r²SCAN on HSE06 geometries gives a defect pair of a H interstitial and a substitutional S impurity in diamond (carbon) (q = 0, S = 1/2, approximate Cs symmetry) a net spin magnetization summed over all C sites of 0.68 electrons, a net spin magnetization summed over all H sites of 0.01 electrons and a net spin magnetization summed over all S sites of 0.30 electrons.
PBEsol on HSE06 geometries gives Si-site Mo in 3C-silicon carbide (3C, charge state 0, total spin 1, close to Td) a net spin magnetization summed over all C sites of 0.28 electrons, a net spin magnetization summed over all Mo sites of 1.38 electrons and a net spin magnetization summed over all Si sites of 0.34 electrons.
DD-PBE0 on HSE06 geometries gives a defect pair of a vacancy and a substitutional C impurity in diamond-cubic germanium [Fd-3m, #227] (q = -2, S = 1, approximately Cs symmetry, experimental lattice) a net spin magnetization summed over all C sites of 0.45 electrons and a net spin magnetization summed over all Ge sites of 1.55 electrons.
HSE06 predicts that C on O's site next to Ga on Hf's site in HfZrO4 [Pc] (polar orthorhombic phase, Hf and Zr in alternate (001) planes, charge 0, spin 1/2, on the O site with 2 Hf and 1 Zr at a mean 2.11 Å, about C1 symmetry) (remark: this charge is never the stable one) has a net spin magnetization summed over all C sites of 0.76 electrons, a net spin magnetization summed over all Ga sites of 0.01 electrons, a net spin magnetization summed over all Hf sites of 0.01 electrons, a net spin magnetization summed over all O sites of 0.20 electrons and a net spin magnetization summed over all Zr sites of 0.01 electrons.
PBEsol on HSE06 geometries gives a defect pair of Zr-site Ti and O-site C in monoclinic zirconia [P2_1/c, #14] (net charge -1, electron spin 1/2, host O site with 4 bonds to Zr averaging 2.21 Å, symmetry close to C1) (remark: this charge is never the stable one) a net spin magnetization summed over all C sites of 0.64 electrons, a net spin magnetization summed over all O sites of 0.24 electrons, a net spin magnetization summed over all Ti sites of -0.01 electrons and a net spin magnetization summed over all Zr sites of 0.13 electrons.